Simulation summary

VHf2CN2 [Cm, no. 8] by DFT-HSE06 (remark: doubtful: it includes the strain energy of another functional's geometry) → heat of formation -0.9 eV atom⁻¹
Ru2ScP2 [I4/mmm, no. 139] by AM05 (remark: doubtful: it includes the strain energy of another functional's geometry) → heat of formation -1.0 eV atom⁻¹
GaIn4As2Sb3 [R3m, no. 160] by DFT-r2SCAN → heat of formation -0.3 eV atom⁻¹
Zn2CuLa [R3m, no. 160] by WC (remark: doubtful: it includes the strain energy of another functional's geometry) → heat of formation -0.2 eV atom⁻¹